First-principles data

[PET-OMAD-S (machine-learned potential)] ordered Sn0.25Ge0.375Si0.375 (space group Pm): E_form = 0.09 eV atom⁻¹